Task: estimate the r2SCAN on r2SCAN+rVV10 geometries result for Pmn21-HfO2 (polar orthorhombic) as a freestanding (011) slab 5 cation layers thick (Miller indices on a 3.4 × 5.1 × 3.8 Å lattice, 1 HF per 43 Å² cell on each face, face names set by the polarization of the unrelaxed cut) (remark: not checked against measurements; the film left that phase as it relaxed, and what it became depends on the search).
Answer: surface excess energy per unit area relative to the parent crystal and gaseous HF at 0 K, averaged over both sides 0.103 J/m^2 and formation energy relative to monoclinic P21/c bulk and gas-phase HF at 0 K 153.0 meV per cation

Task: estimate the HSE06 on r2SCAN+rVV10 geometries result for a Pca2_1 Hf0.5Zr0.5O2 (101) slab in vacuum (8 cation layers) (polar axis [001], Hf planes alternating with Zr planes, NH-for-O substitution at a coverage of 1 per 37 Å² on each surface) (remark: not checked against measurements; includes the effect of the field from its faces' net charge; it may have no barrier to the lower form; only metastable).
Answer: slab excess energy over the bulk crystal and isolated NH3 and H2O at 0 K, divided by the combined area of both faces 2.194 J/m^2 and E − E_ref (ref.: bulk monoclinic P21/c with isolated NH3 and H2O at 0 K) 696.5 meV per cation

Q: What does r2SCAN on r2SCAN+rVV10 geometries give for a free-standing (111) film of 5 cation layers cut from polar orthorhombic (Pca21) ZrO2 (polar axis c, with 4 × (O replaced by 2 F) on each face per 46 Å² cell) (remark: not checked against measurements; includes the effect of the field from its faces' net charge)?
A: The slab excess energy over the bulk crystal and isolated HF and H2O at 0 K, divided by the combined area of both faces is -1.216 J/m^2 and the E − E_ref (ref.: bulk monoclinic P21/c with isolated HF and H2O at 0 K) is -297.2 meV per cation.